[HSE06-D3(BJ)//r2SCAN+rVV10] β-Si3N4(0001) with 6.0 NH2 and 6.0 NH per nm², reaction Ga-N-H* + TaCl5 → Ga-N-TaCl4* + HCl (next cycle's ligand exchange; following N-H* + GaMe3 → N-GaMe2* + CH4 and then N-GaMe2* + NH3 → N-GaMe(NH2)* + CH4 and then N-GaMe(NH2)* + NH3 → N-Ga(NH2)2* + CH4; the grafted Ga is bonded to one N and one NH2 of the surface), 1.50 nm² cell: theoretical E_LUMO − E_HOMO of the thin slab before the step (surface states counted) = 4.24 eV, pre-reaction HOMO level of the slab relative to E_vac = -5.10 eV, vacuum-referenced LUMO level of the slab prior to the reaction = -0.86 eV, theoretical gap between the highest occupied and lowest unoccupied levels of the reacted thin slab (surface states included, any gaseous product removed) = 3.32 eV, ε_HOMO of the product slab relative to the vacuum level after removal of any volatile product = -6.85 eV, energy of the slab's lowest unoccupied state relative to the vacuum level after reaction and removal of any gas-phase product = -3.53 eV
[r2SCAN+rVV10] H-Si(111) surface with each top Si atom singly terminated, etch step (*Si)GeBr3 + Br2(g) → *SiBr + GeBr4(g) (Br2 breaking the last Ge-Si back bond), supercell cross-section 1.15 nm² (remark: its k-points omit Γ, so the gap may be too wide): theoretical thin-slab energy gap before the reaction step, taking surface states into account = 1.43 eV, theoretical electronic band gap of the thin slab model at the end of the step, including surface states, with any evolved gas removed = 1.43 eV
[r2SCAN+rVV10] Ge(100)-(2×1):H with one H per dimer atom, etch step (*Ge)2GeCl2 → the surface without it + GeCl2(g) (GeCl2 leaving; once the site has reacted with 1 HCl), supercell cross-section 1.28 nm² (remark: its k-points omit Γ, so the gap may be too wide; the saddle may be that of another motion): theoretical band gap of the thin slab at the transition state, including surface states = 0.47 eV
[HSE06-D3(BJ)//r2SCAN+rVV10] a-SiO₂ (1.4 free OH nm⁻²), etch step (*O)3SiF + HF(g) + NH3(g) → (*O)2SiF2 + *OH + NH3(g) (HF breaking the Si-O back bond, with NH3 as the proton's relay), Si site with initial bond lengths Si-F 1.58 Å and Si-O 1.62, 1.64, 1.66 Å, breaking the 1.66 Å bond, 1.45 nm² cell (remark: one patch of a glass that a learned potential made; one site of one small amorphous model; the surface is metastable, as it has a lower form): theoretical thin-slab energy gap before the reaction step, taking surface states into account = 6.88 eV, E_HOMO (slab, before reaction, vs. vacuum) = -8.99 eV, E_LUMO − E_vac of the slab before reaction = -2.11 eV
[HSE06-D3(BJ)//r2SCAN+rVV10] hydroxylated α-Al₂O₃ (0001) with a bridging OH density of 15.3 nm⁻², reaction O-H* + Al(acac)3 → O-Al(acac)2* + Hacac (first ligand exchange), slab area 1.37 nm² per cell (remark: crowded by its periodic images; other bonds change too): theoretical thin-slab band gap including surface states at the transition state = 4.12 eV
[HSE06-D3(BJ)//r2SCAN+rVV10] H-covered Si₀.₅Ge₀.₅(100) surface (2×1, 1 H on each dimer atom), etch step (*Ge)GeH3 → *GeH + GeH2(g) (GeH2 leaving; once the site has reacted with 2 H2), supercell cross-section 1.22 nm² (remark: its k-points omit Γ, so the gap may be too wide; may include the relief of strain in an etched pit; one random arrangement of the alloy): theoretical electronic band gap of the thin slab model at the end of the step, including surface states, with any evolved gas removed = 2.23 eV, position of the slab's highest occupied electronic level after the step and loss of any gaseous product (vacuum level set to zero) = -5.30 eV, slab LUMO energy vs. vacuum after reaction, with any gas-phase product removed = -3.07 eV
[HSE06-D3(BJ)//r2SCAN+rVV10] amorphous Si₂N₂O terminated with 1.7 NH₂, 3.4 OH and 3.4 NH groups per nm², etch step (*N)(*O)2Si(NH2) + HF(g) + NH3(g) → (*N)(*O)2SiF + NH3(g) + NH3(g) (HF replacing NH2, with NH3 as the proton's relay), cleavage of the 1.71 Å bond of the Si initially coordinated by O at 1.63 and 1.64 Å and N at 1.71 and 1.72 Å, cell area 1.18 nm² (remark: its edge-sharing tetrahedra may be unusually reactive; one patch of a glass that a learned potential made; one site of one small amorphous model; the surface is metastable, as it has a lower form): theoretical electronic band gap of the thin slab model at the end of the step, including surface states, with any evolved gas removed = 5.27 eV, position of the slab's highest occupied electronic level after the step and loss of any gaseous product (vacuum level set to zero) = -6.69 eV, slab LUMO energy vs. vacuum after reaction, with any gas-phase product removed = -1.43 eV
[HSE06-D3(BJ)//r2SCAN+rVV10] OH-terminated amorphous Ta₂O₅ (4.7 OH nm⁻²), etch step *Ta + *OH + HI(g) → *Ta-I + H2O(g) (HI turning OH into H2O), initial Ta coordination: O at 1.86, O at 1.90, O at 1.93, O at 1.97, O at 2.16, O at 2.17 Å, lateral cell area 1.27 nm² (remark: one patch of a glass that a learned potential made; the saddle covers only a later part of the step; the surface is metastable, as it has a lower form): theoretical band gap of the thin slab at the transition state, including surface states = 3.52 eV